At the HSE06-D3//r2SCAN+rVV10 level, MeOH adsorbed on bare diamond(100), with symmetric dimers (2×1) (coverage 0.99 × 10¹⁴ cm⁻², molecular state) (remark: the same calculation in r2SCAN+rVV10 missed its lab check; at best metastable, as a reacted form is lower in r2SCAN+rVV10) shows a ΔE_ads (negative means binding) of -0.30 eV.

At the LAK on r2SCAN geometries level, a Ga atom (bonded to 4 O; 3.73 Å from the defect) at an O vacancy with one H 4.1 Å away (charge +1; as H on metal; the missing O was bonded to 3 Ga; the metals nearest to the vacant site are Ga at 2.2 Å, Ga at 2.6 Å, Ga at 2.9 Å, Ga at 3.1 Å and Ga at 3.1 Å) in a-In-Ga-O (cation ratio In:Ga = 1:5) (remark: such values missed their lab check; a learned potential made the glass) shows a ⁷¹Ga quadrupole coupling constant (C_Q) of -18.2 MHz.

According to LDA on r2SCAN+rVV10 geometries, a free-standing (-111) slab of monoclinic (P21/c) ZrO2 with 6 cation layers (both faces carrying 2 H2O each, La-doped (2 La for Zr, 1 V_O) per 44 Å² cell, dopants in the middle of the film) (remark: not checked against measurements) has an energy of solution of lanthanum from hexagonal La2O3, forming monoclinic ZrO2 of 0.716 eV per La.

At the PBEsol on HSE06 geometries level, interstitial H (charge +1; 5.3 Å into the amorphous Al2O3 from the interface at the N face (000-1) of GaN; nearest its centre are H at 0.0 Å, O at 1.0 Å and O at 1.7 Å) in a stack of Al2O3 on GaN(0001) (remark: atoms' shifts narrowly missed their lab check; one small model of the interface; the glass has partly ordered; includes a wider rearrangement of the stack) shows an initial-state O 1s XPS shift produced by the defect at a single atomic site 3.2 Å from its center of 0.08 eV, a defect-induced initial-state O 1s binding-energy shift for one atom 3.3 Å from the defect center (lower-valued of 2 site types at that distance) of 0.25 eV, a defect-induced initial-state O 1s binding-energy shift for one atom 3.3 Å from the defect center (higher-valued of 2 site types at that distance) of 0.35 eV and an initial-state Al 2p XPS shift produced by the defect at a single atomic site 3.4 Å from its center of 0.22 eV.

At the r2SCAN+rVV10 with HSE06 band edges level, Cl_S in rock-salt lead monosulfide (at the chemical-potential limit giving the lowest formation energy, Δμ(Cl) = -2.19 eV, Δμ(S) = -1.34 eV (elemental references)) (remark: not checked against measurements) shows a defect formation energy ΔHD,q (q = +1, EF = EV) of -0.41 eV and a formation energy ΔEf with the Fermi level at the center of the bandgap of 0.00 eV.

According to PBE0-D3(BJ)//ωB97X-D3(BJ), the gas-phase dissociative ionization e⁻ + HfCl3(SMe) → HfCl3 + SMe⁺ (rearranged) + 2 e⁻ (remark: not checked against measurements) has a 0 K thermochemical limit for the reaction of 11.82 eV.

According to DFT-r2SCAN, osmium monosilicide (OsSi) in No. 221 (remark: not checked against measurements) has a bulk Sharvin conductance per unit area in the [001] direction at 300 K of 0.434 ×10¹⁵ S/m².

At the LAK on r2SCAN geometries level, an O atom (bonded to 1 In, 1 Ga and 2 Zn at 1.90 to 2.28 Å) in amorphous 5:1:6 indium-gallium-zinc oxide (defect-free, melt-quenched sample 5) (remark: such values missed their lab check; a learned potential made the glass; the sign means little, as η is near 1) shows a ¹⁷O quadrupole coupling C_Q (eQV_zz/h) of 1.79 MHz.

According to HISS + transition-state theory with r2SCAN prefactors, interstitial H in amorphous In2O3 (in cells of 150 atoms) (150-atom sample no. 3) (remark: a learned potential made the glass; the activation energy is too high, to judge by measurements on In-Ga-Zn oxides) has an Ea(D) of the defect (q = +1, 100–400 °C) of 1.16 eV and a log D0 (base 10, D0 in cm²/s) from the Arrhenius relation D = D0 exp(-Ea/kT), q = +1, 100 to 400 °C of -2.8.

According to harmonic transition-state theory on rev-vdW-DF2, the elementary step cyclo[CH(O)CHCHCH2CHCH]* + O* -> cyclo[CH(O)CHCHCHCHCH]* + OH* on the Ir(100) surface (remark: this method missed its lab check on barriers) has a lg(kf/s⁻¹) at 200 °C, site-normalised, unit coverages of 4.0, a lg(kf/s⁻¹) at 300 °C, site-normalised, unit coverages of 5.7, a lg(kf/s⁻¹) at 400 °C, site-normalised, unit coverages of 6.8 and a log10 of the site-normalized backward rate constant in s⁻¹ at unit coverages, 300 °C of 1.4.

At the PBEsol on HSE06 geometries level, the Cu_i–Zr_Hf pair in monoclinic hafnium(IV) oxide in No. 14 (charge +2, spin 1/2, about C1 symmetry, nucleus: O with 1 Cu at 1.91 Å, 2 Hf at 2.15 to 2.18 Å and 1 Zr at 2.23 Å, 1.91 Å from the atom with the most spin) shows an a_iso(¹⁷O) of -34.2 MHz, an anisotropic ¹⁷O hyperfine coupling constant b (A∥ = a + 2b) of -18.6 MHz and an atomic spin population (Voronoi partitioning) of 0.112 electrons.

According to DFT-r2SCAN, O_i near the o-Hf0.5Zr0.5O2(100)/a-SiO2 interface (0.5 Å into the amorphous SiO2 from interface 2, bonded to 1 O + 1 Zr at charge 0, bonded to 1 Hf + 1 Si + 1 Zr at charge -2, Fermi level at the VBM of orthorhombic Hf0.5Zr0.5O2, against O2 molecules) (remark: one site in one model; the defect moves or rebonds away from this site; not checked against measurements) has a defect formation energy in charge state -1 of 2.74 eV.